Be-doped, O-deficient anatase TiO₂ (1 Be_Ti + 1 V_O in 8 f.u.), lowest arrangement found, stress-free, space group P1 | PBEsol (remark: not checked against measurements) | theoretical band gap Eg: 2.52 eV
Ce-substituted Pca2₁ HfO₂, 6.25% of cation sites, clamped to the polar phase's (001) plane at +2% biaxial strain, in its own lowest orientation, one quasi-random Hf30Ce2O64 cell | HSE06 on r2SCAN+rVV10 geometries (remark: not checked against measurements) | theoretical band gap Eg (counting any defect levels): 3.93 eV